Calculated properties

* Cr2Sn3Si [C2, no. 5]: PBEsol (remark: not the ground state) magnetic moment per atom 0.66 μB/atom
* (010) Fe5As surface [Cmmm, no. 65], 11.8 Å thin film: HSE06 magnetic moment per atom 2.35 μB/atom
* (10-10) MgPrGa surface [P-62m, no. 189], 6.4 Å thin film: PBEsol (remark: doubtful) magnetic moment per atom 0.84 μB/atom
* (001) MoCo2 surface [Cmcm, no. 63], 8.2 Å thin film: HSE06 magnetic moment per atom 0.96 μB/atom
* Mn2Co2SiGe [P-6m2], (11-20) surface, 6.0 Å film: LDA magnetic moment per atom 1.03 μB/atom
* IrNiO4 [P2/c], (001) surface, 10.0 Å film: PBEsol magnetic moment per atom 0.04 μB/atom
* (10-10) Ti2FeAl3 surface [P63/mmc, no. 194], 8.7 Å thin film: PBEsol magnetic moment per atom 0.12 μB/atom
* Fe2Al [I4/mmm, no. 139]: HSE06 magnetic moment per atom 1.79 μB/atom